DFT results

We ran LAK on r2SCAN geometries on an H atom (neighbours Ga at 1.69 Å (which has 3 O), In at 1.92 Å (4 O); nearest O at 2.68 and 2.74 Å) at an O vacancy with one H 3.2 Å away (charge -1; as H on metal; the missing O was bonded to 3 In and 1 Ga; the metals nearest to the vacant site are Zn at 1.4 Å, In at 1.8 Å, In at 2.3 Å, Ga at 3.0 Å and Ga at 3.5 Å) in low-density non-crystalline InGaZnO4 (mass density 5.53 g/cm³) (remark: such values missed their lab check, which had only other elements; a learned potential made the glass; metals trap two of the electrons, and in HSE06 such forms are almost never as stable as charge +1; includes a lasting rearrangement of the glass) and found that its electric quadrupole coupling constant C_Q of the ²H nucleus is 0.064 MHz and its quadrupole asymmetry parameter η is 0.36.